crystal, system, theory, remark, energy of the equally strained parent crystal relative to the unstrained bulk monoclinic (P21/c) phase [meV per cation]
"free-standing HfO2 slab (parent phase: non-polar orthorhombic Pbcn, orientation: (100), cation layers: 6)", "Miller indices referred to a 4.9 × 5.7 × 5.2 Å cell, under -3% biaxial strain, clean surfaces", one-shot HSE06 on r2SCAN+rVV10 orbitals and geometries, not checked against measurements, 114.5
isolated slab with 8 metal-atom layers built from bulk ferroelectric Pca21 Hf0.5Zr0.5O2 in the (110) orientation, "-3% in-plane biaxial strain, no adsorbates, polar axis along [001], Hf and Zr on alternating planes", r2SCAN on r2SCAN+rVV10 geometries, not checked against measurements, 157.2